According to HSE06 ΔSCF on r²SCAN+rVV10 geometries, an In atom (bonded to 3 C, and to O of the surface) of intact adsorbed InEt3 on bare amorphous InGaZnO4 (coverage 0.86 per nm²) (remark: its lab check passed, but had no case like this; one small patch, and a learned potential made the glass; at best metastable, as a reacted form is lower) has a XPS chemical shift of In 3d5/2 from the substrate component of -0.94 eV.